scission of surface-bound SiH(CH3)3 into surface-bound SiH(CH3)2 and CH3 on Ni(111) was studied in rev-vdW-DF2 (remark: it probably has a faster way to split), where its Si-C distance in the transition state (breaking bond) equals 2.14 Å, its magnitude of the transition state's imaginary frequency (rigid slab) equals 248 cm-1, its net Bader charge on the adsorbate in the transition state equals -0.03 e and its zero-point correction to the forward barrier equals -0.08 eV. Within rev-vdW-DF2, SiH transfer from adsorbed cyclo[CH(SiH)CHCHCHCH] to the Si-terminated PtSi(011) surface (indexed with b < a < c) to leave adsorbed Cp is found to have a Si-C distance in the transition state (breaking bond) of 3.31 Å, a magnitude of the transition state's imaginary frequency (rigid slab) of 66 cm-1, a net Bader charge on the adsorbate in the transition state of -0.09 e and a zero-point correction to the forward barrier of -0.06 eV. the elementary step cyclo[CH(SiH3)CHCHCHCH]* → C5H5* + SiH3* on TiSi(210) (Si termination, cell axes b < c < a) was studied in rev-vdW-DF2, where its Si-C distance in the transition state (breaking bond) equals 2.96 Å, its magnitude of the transition state's imaginary frequency (rigid slab) equals 34 cm-1, its net Bader charge on the adsorbate in the transition state equals -0.74 e and its zero-point correction to the forward barrier equals -0.06 eV. the elementary step cyclo[CH(SiH)CHCHCHCH]* → c-C5H5* + SiH* on the silicon-terminated tetragonal MoSi2(112) surface was studied in rev-vdW-DF2 (remark: the saddle has no imaginary mode on a rigid slab), where its Si-C distance in the transition state (breaking bond) equals 2.24 Å, its net Bader charge on the adsorbate in the transition state equals -0.42 e and its zero-point correction to the forward barrier equals -0.04 eV. the reaction SiH(CH3)3* → SiH(CH3)2* + CH3* on Co(0001) was studied in rev-vdW-DF2 (remark: it probably has a faster way to split), where its Si-C distance in the transition state (breaking bond) equals 2.11 Å, its magnitude of the transition state's imaginary frequency (rigid slab) equals 256 cm-1, its net Bader charge on the adsorbate in the transition state equals -0.16 e and its zero-point correction to the forward barrier equals -0.09 eV.